Calculated properties

Task: estimate the r²SCAN result for Rh3S8 (P21/c).
Answer: computed bandgap 0.00 eV

Task: estimate the r²SCAN result for tetragonal InGe₂NbO₈ (I-4m2, #119).
Answer: energy above the hull (EAH) 97 meV per atom, cohesive energy 5.34 eV per atom and mass density 5.82 g/cm³

Q: What does r²SCAN give for orthorhombic RhNiSc (Imma, #74)?
A: The mean atoms-in-molecules (AIM) charge on Sc is 1.56 e, the mean atoms-in-molecules (AIM) charge on Ni is -0.46 e and the mean atoms-in-molecules (AIM) charge on Rh is -1.11 e.

Q: What does r²SCAN+rVV10 give for rhombohedral AgRbB₂Br₈ (R-3, #148)?
A: The occupied Br 4p band center relative to the valence band maximum is -2.14 eV.

Q: What does r²SCAN give for tetragonal BiSnPd₅ (P4/mmm, #123)?
A: The optical reflectivity R at 450 nm is 56 %, the optical reflectivity R at 550 nm is 63 %, the optical reflectivity R at 633 nm is 68 % and the optical reflectivity R at 650 nm is 69 %.

Task: estimate the r²SCAN+rVV10 shifted to the HSE06 gap result for orthorhombic K₂Na(CO₃)(HCO₃)·2H₂O (Pnma, #62).
Answer: direct absorption onset at α = 1 μm⁻¹ 7.62 eV, computed blueshift of the absorption onset from the bandgap 1.28 eV, direct absorption onset at α = 10 μm⁻¹ 8.57 eV, α at 589 nm (direct transitions only) 0.00 per μm and photovoltaic efficiency limit of a 0.5 μm film from direct optical transitions 0.0 %

Q: What does r²SCAN give for cubic Co₄Sr₃Ge₄ (I-43m, #217)?
A: The elastic constant C11 is 152 GPa, the elastic constant C12 is 33.2 GPa and the elastic constant C44 is 42.2 GPa.

Q: What does r²SCAN give for hexagonal Mg₄Sc₅ (P6₃/mcm, #193)?
A: The imaginary part of the interband dielectric function at 3 eV is 9.1 and the imaginary part of the interband dielectric function at 5 eV is 7.4.

Q: What does r²SCAN+rVV10 shifted to the HSE06 gap give for monoclinic AuYCaTe₃ (P2₁/m, #11)?
A: The n (λ = 589 nm, E nearly ⊥ ab) is 3.46, the b-axis refractive index at 589 nm is 3.49 and the 589 nm refractive index along an indicatrix axis inclined at 7° to a is 3.90.

Q: What does r²SCAN+rVV10 give for triclinic C₁₅H₁₇N₃O (P-1, #2)?
A: The CBM effective mass is 4.80 m0.

Task: estimate the r²SCAN+rVV10 result for rhombohedral InCe₃Tl₃S₈ (R-3m, #166).
Answer: density of electronic states at ε_F 0.98 per eV per atom

Q: What does r²SCAN give for tetragonal BiPt₄Sr₂As₃ (P-4m2, #115)?
A: The imaginary part of the interband dielectric function at 3 eV is 9.6 and the imaginary part of the interband dielectric function at 5 eV is 7.6.

Q: What does r²SCAN give for monoclinic UBeBaS₄ (P2₁/m, #11)?
A: The mean atoms-in-molecules (AIM) charge on Ba is 1.53 e, the mean atoms-in-molecules (AIM) charge on Be is 1.67 e, the mean atoms-in-molecules (AIM) charge on U is 2.16 e and the mean atoms-in-molecules (AIM) charge on S is -1.34 e.

Task: estimate the r²SCAN+rVV10 result for monoclinic TiSeO₃F₂ (P2₁/c, #14).
Answer: effective mass of electrons along the crystallographic a axis 6.4 m0 and electron effective mass along b 9.2 m0

Q: What does r²SCAN give for BiTiS2 (R-3m)?
A: The distance between the nearest titanium and sulfur atoms is 2.45 Å and the distance between the nearest bismuth and sulfur atoms is 2.85 Å.

Task: estimate the r²SCAN+rVV10 result for orthorhombic IrLa₄S₃ (Cmmm, #65).
Answer: reflectance dip wavelength 580 nm and reflectance at the dip minimum 18 %

Q: What does r²SCAN give for cubic FeMnZrHf (F-43m, #216)?
A: The Fe 3d orbital occupancy per atom is 6.8 and the centroid of the occupied Fe 3d PDOS (E_F = 0) is -2.04 eV.

Task: estimate the r²SCAN result for full-Heusler GaHfCo₂.
Answer: elastic constant C11 266 GPa, elastic constant C12 113 GPa and elastic constant C44 110 GPa

Q: What does r²SCAN+rVV10 give for β-gallium monosulfide (P6₃/mmc, #194)?
A: The energy spacing of the two uppermost valence bands is 1.05 eV.

Task: estimate the r²SCAN+rVV10 result for monoclinic PaAg₂Tl₃Se₆ (C2/m, #12).
Answer: bare Drude plasma energy 1.85 eV, smallest eigenvalue of the unscreened plasma frequency tensor 0.50 eV, lowest plasmon frequency 12.33 eV, percentage of solar radiation absorbed by an opaque slab 65 %, visible light transmission (VLT) through a 10 nm film 47 % and spectral extent of optical hyperbolicity 0.06 eV

Q: What does r²SCAN give for La4RhPt (C2/c)?
A: The Fermi-level DOS including spin-orbit effects is 0.99 per eV per atom and the cohesive energy including spin-orbit coupling is 5.01 eV per atom.

Task: estimate the HSE06 result for orthorhombic Ca₅SiO₁₂As₂ (P2₁2₁2₁, #19).
Answer: computed bandgap 5.61 eV

Q: What does HSE06 give for CrSb(PO4)2 (P21/m)?
A: The computed smallest direct gap is 4.09 eV and the computed energy gap including spin-orbit interaction is 4.08 eV.

Q: What does r²SCAN+rVV10 give for triclinic ordered In₀.₅Al₀.₅Se (P-1, #2)?
A: The effective electron mass at 16° to the [110] direction is 0.17 m0, the electron mass 9° off the ab-plane normal is 0.34 m0 and the electron effective mass at 16° from the a axis is 1.6 m0.